Simulation summary

Calculations on LuI3 [R-3] with HSE06+D3 yield a magnetic moment per atom of 0.00 μB per atom.
With rev-vdW-DF2, we obtain for InAlP2S8 [No. 16] a magnetic moment per atom of 0.00 μB per atom.
With r²SCAN+rVV10, we obtain for Zr4RhAs [I422] a magnetic moment per atom of 0.00 μB per atom.
Calculations on LiBiS2 [No. 227] with HSE06 yield a magnetic moment per atom of 0.00 μB per atom.
Calculations on Cs4Pd7H4 [No. 164] with r2SCAN yield a magnetic moment per atom of 0.00 μB per atom.
Calculations on LaCBr [No. 12] with r²SCAN+rVV10 yield a magnetic moment per atom of 0.00 μB per atom.
With r2SCAN, we obtain for Ba2LuCuO4 [No. 123] a magnetic moment per atom of 0.00 μB per atom.
With r2SCAN, we obtain for NaAsF6 (sodium hexafluoroarsenate) [No. 5] a magnetic moment per atom of 0.00 μB per atom.